Calculated properties

compound	space group	system	theory	remark	Q (V_C mechanism, equilibrium, Mo-rich, from the most stable site) [eV]	equilibrium activation energy for diffusion by the C vacancy mechanism, relative to its most stable site (C-rich limit) [eV]
molybdenum monocarbide (MoC)	P-6m2	Ir solute, rich limits set by the pure elements or spontaneous vacancies, ignoring other compounds	optB86b-vdW on r2SCAN geometries	the same calculation in r2SCAN missed its lab check; may not be converged with the cell's size; this route is in doubt	8.39	9.74